Simulation summary

formula, symmetry, method, result
Eu1 F3 Li1, Pm3̄m, r2SCAN meta-GGA, Eu magnetic moment 6.86 μB
BaPdZrSe3, P21/m, r2SCAN+rVV10, reflectance at a wavelength of 450 nm 32 %; reflectance at a wavelength of 550 nm 34 %; reflectance at a wavelength of 633 nm 34 %; reflectance at a wavelength of 650 nm 34 %
Tl(NO3)2, P1, r2SCAN meta-GGA, mean atomic volume 14.6 A^3/atom
CeNi9Si4, I4/mcm, r2SCAN meta-GGA, minimum Ni–Si interatomic distance 2.28 angstrom; smallest nickel–nickel separation d_min 2.36 angstrom; minimum Ce–Ni interatomic distance 3.13 angstrom
Na3Sr2US6, C2/m, r2SCAN+rVV10, theoretical smallest direct gap 1.51 eV; theoretical E_g^SOC 1.26 eV
Ni20 P6 Sc3, Fm3̄m, r2SCAN meta-GGA, mean atomic volume 11.6 A^3/atom
Hf1 In1 Mn1 Ti1, P4mm, r2SCAN meta-GGA, Drude plasma frequency 3.66 eV; rms band velocity at the Fermi level 4.14 ×10⁵ m/s; electrical resistivity times electron MFP 16.1 ×10⁻¹⁶ Ω m²; smallest principal plasma frequency 1.56 eV; maximum Drude plasma frequency 4.34 eV; ρλ product along the best axis 11.6 ×10⁻¹⁶ Ω m²
LaAcMgO4, Cmcm, HSE06 hybrid DFT, theoretical smallest direct gap 3.95 eV; theoretical E_g^SOC 3.74 eV; theoretical spin-orbit-corrected direct band-gap energy 3.81 eV